Q: What does RPBE on rescaled r2SCAN geometries give for a Cl_{i} center in Ni3Si (Pm-3m) (most stable site, Cl taken from HCl with release of H2) (remark: not checked against measurements; the small cell strains the interstitial, raising its energy)?
A: The solution energy (without zero-point energy) is 7.06 eV and the solution energy (with zero-point energy from r2SCAN) is 7.07 eV.

Q: What does r2SCAN give for an O atom (bonded to 1 In and 3 Zn; 2.73 Å from the defect) at interstitial H (charge -1; as H on metal; nearest metals Zn at 1.5 Å, Zn at 1.8 Å, Zn at 2.1 Å, Zn at 2.7 Å and Zn at 3.1 Å) in amorphous In-Zn oxide (In:Zn = 1:3) (remark: such values missed their lab check; a learned potential made the glass; usually not the lowest form at this charge)?
A: The quadrupole coupling C_Q of ¹⁷O is -1.84 MHz and the field-gradient asymmetry η is 0.77.